Simulation summary

β-phase Si3N4 (10-10) surface functionalized with NH2 at 4.5 groups/nm² and NH at 4.5 groups/nm², etch step (*N)3SiF + HF(g) → (*N)2SiF2 + *NH (HF breaking the Si-N back bond), simulation cell of 1.32 nm²
functional: r2SCAN+rVV10
Si-F distance at the transition state (a bond that the reaction forms): 2.28 Å
N-H distance at the transition state (a bond that the reaction forms): 1.14 Å
F-H distance at the transition state (a bond that the reaction breaks): 1.30 Å
Si-N distance at the transition state (a bond that the reaction breaks): 1.91 Å
lower bound on the transition state's imaginary frequency: 360 cm-1

Si0.5Ge0.5(100), with OH on each dimer's Si and H on its Ge, on alternate sides of the row, etch step (*GeH)(*Si)2Si(OH) + HF(g) → (*GeH)(*Si)SiF(OH) + *SiH (HF breaking the Si-Si back bond), at a site where one Si atom starts bonded to O at 1.66, Si at 2.35, Si at 2.37, Ge at 2.47 Å, 1.22 nm² cell
functional: r2SCAN+rVV10
remark: one random arrangement of the alloy
Si-F distance at the transition state (a bond that the reaction forms): 2.17 Å
Si-H distance at the transition state (a bond that the reaction forms): 1.68 Å
F-H distance at the transition state (a bond that the reaction breaks): 1.37 Å
Si-Si distance at the transition state (a bond that the reaction breaks): 2.70 Å
lower bound on the transition state's imaginary frequency: 737 cm-1

amorphous SiO2 slab carrying 4.1 F atoms per nm² of surface, etch step (*O)SiF3 + CHF3(g) → *OCHF2 + SiF4(g) (CHF3 breaking the last Si-O back bond; once the site has reacted with 2 HF), reacting Si initially has nearest neighbors F at 1.56, 1.57 and 1.57 Å and O at 1.60 Å and loses its bond to the one at 1.60 Å, 1.45 nm² cell
functional: r2SCAN+rVV10
remark: one patch of a glass that a learned potential made; one site of one small amorphous model; the surface is metastable, as it has a lower form
Si-F distance at the transition state (a bond that the reaction forms): 1.64 Å
O-C distance at the transition state (a bond that the reaction forms): 2.43 Å
F-C distance at the transition state (a bond that the reaction breaks): 2.36 Å
Si-O distance at the transition state (a bond that the reaction breaks): 1.82 Å
lower bound on the transition state's imaginary frequency: 216 cm-1

hydrogen-terminated silicon (110) with one Si-H bond per top-layer atom, etch step (*Si)(*SiH)2Si(OCH3) + HF(g) → (*Si)(*SiH)SiF(OCH3) + *SiH2 (HF breaking the Si-Si chain bond), simulation cell of 1.25 nm²
functional: r2SCAN+rVV10
Si-F distance at the transition state (a bond that the reaction forms): 1.99 Å
Si-H distance at the transition state (a bond that the reaction forms): 1.71 Å
F-H distance at the transition state (a bond that the reaction breaks): 1.28 Å
Si-Si distance at the transition state (a bond that the reaction breaks): 2.68 Å
lower bound on the transition state's imaginary frequency: 888 cm-1